Simulation summary

| Crystal | Functional | Remark | Result |
|---|---|---|---|
| Σ57 (227)[1-10] symmetric tilt grain boundary in CsCl-type IrAl | RPBE | not checked against measurements | GB energy 1.268 J/m^2 |
| [1-100] symmetric tilt grain boundary with (11-27) boundary plane in hcp Re | PBEsol | the same calculation in r2SCAN missed its lab check; may depend on the cell's size | GB energy 1.821 J/m^2 |
| fcc Ir Σ11[1-10](995)/(-3 -3 13) ATGB | RPBE | the same calculation in r2SCAN missed its lab check | GB energy 1.236 J/m^2 |
| Σ25(710) STGB (rotation axis [001]) in face-centered cubic Rh | RPBE | the same calculation in r2SCAN missed its lab check | GB energy 1.382 J/m^2 |
| Σ11 (441)/(-2-25)[1-10] asymmetric tilt grain boundary in bcc W | PBEsol | the same calculation in r2SCAN missed its lab check | GB energy 2.713 J/m^2 |
| Σ3 (111)[1-10] symmetric tilt grain boundary (coherent twin) in fcc Cu | r2SCAN | this method missed its lab check | GB energy 0.024 J/m^2; interface excess volume per area 0.00 Å |
| Σ11 (332)[1-10] symmetric tilt grain boundary in rock-salt TiC | r2SCAN | not checked against measurements | GB energy 2.428 J/m^2; grain-boundary free volume per unit area 0.24 Å |
| 54° (-10 -3 -1)/(9 4 -3) asymmetric grain boundary in θ-CuAl2 | RPBE | not checked against measurements | GB energy 0.49 J/m^2 |
| (11-24)[1-100] STGB in hcp Os | r2SCAN | this method missed its lab check | GB energy 2.412 J/m^2; interface excess volume per area 0.36 Å |
| asymmetric 78.6° tilt grain boundary about [110], (0 0 1)/(-7 7 2) in bcc Mo | PBEsol | not checked against measurements | GB energy 1.82 J/m^2 |
| asymmetric Σ3 (441)/(225) [1-10] tilt boundary in diamond-cubic silicon | HSE06 | not checked against measurements | GB energy 0.506 J/m^2 |
| Σ3 (441)/(225)[1-10] asymmetric tilt grain boundary in rock-salt TiN | r2SCAN | not checked against measurements | GB energy 1.471 J/m^2; interface excess volume per area 0.36 Å |
| Σ55 (9-52)[11-2] symmetric tilt grain boundary in fcc Al | PBEsol | the same calculation in r2SCAN missed its lab check | GB energy 0.541 J/m^2 |
| the Σ13 (320)[001] symmetric tilt grain boundary in L12 Al3Sc | PBEsol | not checked against measurements; a lower structure may exist | GB energy 0.945 J/m^2 |
| Σ3 (774)/(558) [1-10] asymmetric tilt GB in bcc Ta | PBEsol | the same calculation in r2SCAN missed its lab check; may depend on the cell's size | GB energy 1.374 J/m^2 |
| the Σ9 (114)[1-10] symmetric tilt grain boundary in rock-salt ZrN | RPBE | not checked against measurements | GB energy 2.114 J/m^2 |